{"compound": "PtAl2", "space_group": "Fm-3m", "system": "dissolved Na, rich limits set by the pure elements or spontaneous vacancies, ignoring other compounds", "method": "r2SCAN", "remark": "this method missed its lab check", "Q (V_Al mechanism, equilibrium, Pt-rich, from the most stable site) [eV]": 1.69, "equilibrium activation energy for diffusion by the Al vacancy mechanism, relative to its most stable site (Al-rich limit) [eV]": 3.35}
{"compound": "hydroxyl-covered monoclinic HfO2(001) with a bridging OH density of 7.6 × 10¹⁴ cm⁻²", "system": "surface O atom (bonded to H and 2 Hf, and to Al of the adsorbate; 0.1 Å above the adsorbate-free surface's top heavy atom) beside the adsorbed product of the step O-H* + AlMe2Cl → O-AlMeCl* + CH4, surface coverage 0.95 nm⁻²", "method": "HSE06 ΔSCF on r²SCAN+rVV10 geometries", "remark": "its lab check passed, but had no case like this; the product may have lower forms", "BE(O 1s) relative to E_vac of the surface prior to adsorption (single-line experimental calibration) [eV]": 537.37, "O 1s core-level shift with respect to the substrate line [eV]": 2.06}
{"compound": "the gas-phase abstraction Cu(P(CH3)3)(acac) + NH2 → Cu(P(CH2)(CH3)2)(acac) + NH3", "system": "acac: acetylacetonate", "method": "ωB97X-D3(BJ)", "C–H bond distance (reacting bond, first reactant) [Å]": 1.10, "MBO of the reacting C–H bond in reactant 1": 0.94, "Hirshfeld charge of Cu in the first reactant [e]": 0.29, "C Hirshfeld charge (reaction site, first reactant) [e]": -0.17}
{"compound": "HCOO adsorbed on Rh(211) with an Cl precoverage of 5.6 nm⁻²", "system": "1.07 nm² of surface per periodic cell", "method": "rev-vdW-DF2", "remark": "this method missed its lab check on clean surfaces", "formation energy w.r.t. H2O(g) + CH4(g) + H2(g) [eV]": 1.63, "change in adsorption energy relative to the clean surface (positive = weaker binding) [eV]": 0.93}
{"compound": "fluorine-passivated Si(111) surface with one F per outermost Si atom", "system": "Cl atom (bonded to Si of the surface) of reacted ZrCl4 (split into Cl3FZr (with F from the slab, on F) and Cl (on Si)), surface coverage 0.87 nm⁻²", "method": "r²SCAN+rVV10", "remark": "an idealized termination; other products may be lower", "adsorbate–surface Cl–Si bond length [Å]": 2.08, "height relative to the topmost heavy atom of the surface before adsorption [Å]": 0.5}
{"compound": "tetragonal (P42/nmc) Hf0.5Zr0.5O2 doped with Sr on 3.12% of the cation sites, with compensating vacancies on 1.56% and uncompensated vacancies on 3.12% of the O sites", "system": "stress-free, Zr16Hf15SrO61 SQS supercell, one configuration", "method": "LDA", "remark": "not checked against measurements; the tetragonal cell is distorted, and is tetragonal only on average", "one third of the trace of the optical dielectric tensor": 5.94}
{"compound": "hydroxylated wurtzite ZnO(0001) (5.6 bridging OH/nm²)", "system": "surface Zn atom (bonded to 4 O, and to Cl of the adsorbate; 1.1 Å below the adsorbate-free surface's top heavy atom) beside intact adsorbed HfCl4, surface coverage 0.92 nm⁻²", "method": "HSE06 ΔSCF on r²SCAN+rVV10 geometries", "remark": "its lab check passed, but had no case like this; the slab has an unscreened polarization field; the slab's own field lowers the top's lines by roughly 0.2 eV against the substrate's; its calibration, in a metal, may not carry over; a bond of the surface opens", "BE(Zn 2p3/2) relative to E_vac of the surface prior to adsorption (single-line experimental calibration) [eV]": 1024.46}
{"compound": "Zn at the Σ9 (114)[1-10] symmetric tilt grain boundary in fcc Ir", "system": "substituting for Ir, 0.8 solute atoms per nm²", "method": "r²SCAN + Landauer transport", "remark": "this method missed its lab check on pure metals' clean boundaries; a lower structure may exist; may not be converged", "solute-induced increase in specific grain boundary resistance [fΩ m²]": 0.027, "ASR (area-specific resistance) [fΩ m²]": 0.577, "average probability of electron reflection [%]": 54.1, "area-normalised Landauer conductance, G/A [×10¹⁵ S/m²]": 0.9375}